First-principles data

Ti2Pd3Pt3 in #166, 1/1 SL by DFT-LDA (remark: doubtful: it includes the strain energy of another functional's geometry) => energy of formation -0.79 eV/atom
MgZnS2 in P3m1, 1 + 1 superlattice by WC => hole mass (harmonic mean over directions) 0.499 m_e, shear modulus (Hill average) 21.41 GPa, Young's modulus (Hill average) 57.77 GPa, Poisson's ratio (Hill average) 0.349, longitudinal speed of sound in a polycrystal 5.563 km/s, transverse speed of sound in a polycrystal 2.680 km/s
Mo3MnInSnC2 in #156, 1/1 SL by DFT (PBEsol) => computed band gap 0.00 eV
Heusler MnFe2Si by rMS-RPBEl (remark: doubtful: the average over energy may be far from the value at the Fermi level itself, and can even change the other way) => spin polarisation near the Fermi level 97.21 %
rock-salt indium monophosphide by rSCAN => density of states within about 0.4 eV of the Fermi level 0.456 states/eV per atom
ordered Zr0.5Ti0.5TaV2Ge2 in #25, 1/1 SL by r2SCAN meta-GGA => density 8.886 g/cm³, mean distance to the nearest neighbour 2.584 Å, lattice constant a 3.663 Å, lattice constant b 7.109 Å, lattice constant c 7.143 Å, mean distance from Ti to its 5 nearest neighbours 2.627 Å
TiCoRhSi in #67, 1/1 SL by DFT (PBEsol) => energy of formation -0.80 eV/atom
ScTiRuCo in #99 by AM05 => computed band gap 0.00 eV
ordered Nb2Se1.5S1.5 in #6, 1/1 SL by HSE06 hybrid DFT => volume 19.0 Å³/atom
Po3Bi2, sheet, two layers, parallel, Po over Po by TM => ionization energy 4.62 eV
CuScS2 in #122 by DFT-LDA (remark: doubtful: it includes the strain energy of another functional's geometry) => energy of formation -1.32 eV/atom
ordered Mo0.5W0.5 in #123, 3/3 SL by TPSS => density of states within about 0.4 eV of the Fermi level 0.577 states/eV per atom
Zr4C in #221 by DFT-LDA => volume 18.6 Å³/atom
La2Lu2SiGeO in #123, 2/2 SL by r2SCAN meta-GGA => energy of formation -1.53 eV/atom
ordered Mg0.25Cd0.25Zn0.25Hg0.25Se in #6, 2/2 SL by HSE06 hybrid DFT => volume 26.9 Å³/atom
Cs2BiSbS4 in #160, 2/2 SL by PET-OMAD-S (machine-learned potential) => volume 28.9 Å³/atom